First-principles data

PBEsol gives monoclinic Sc₅SiSeS₄ [#12] a computed E_g of 0.0 eV.
HSE06 gives triclinic RuP₃ [#2] a computed direct gap E_g,dir of 2.089 eV.